DFT results

Task: estimate the r²SCAN result for Sc6Cu17Al7 (space group Fm-3m).
Answer: shear modulus 65 GPa and Young's modulus 166 GPa